First-principles data

| Formula | Space group | Case | Method | Remark | Result |
|---|---|---|---|---|---|
| D03-ordered Fe<sub>3</sub>Al | - | Co-on-Fe substitution (Co<sub>Fe</sub>) (next to 8 Fe), 1/24 substitution | r2SCAN+rVV10 | doubtful: it includes the strain energy of another functional's geometry | energy of substitution -0.15 eV |
| Pb<sub>6</sub>STe<sub>5</sub> | P-1, triclinic | - | hybrid DFT (HSE06) | - | calculated largest energy gap near the Fermi level 1.127 eV; calculated energy gap between occupied and unoccupied states 1.127 eV |
| HfGeSi<sub>2</sub>O<sub>8</sub> | Cmm2, orthorhombic | (100) surface plane, 9.2 Å thin film | TM | - | calculated band gap 1.43 eV |
| Mn6IrCo | P-6m2 | Pd substituting for Co, 1 in 6 | DFT-PBEsol | - | energy of substitution 0.14 eV |